First-principles data

Q: What does LC-ωPBE-D3(BJ)/SMD//B3LYP-D4 give for the aqueous cleavage of the Si-O bond of Si(OH)3-OGe(OH)3 (a cluster model of SiGe's oxide) by H2F3⁻ (3 further explicit waters, etchant at 1 mol/L, associative path) (remark: this method missed its lab check; the change with temperature is unreliable)?
A: The log10(k_Eyring/s⁻¹) per bond at 80 °C with 1 mol/L etchant is 4.1.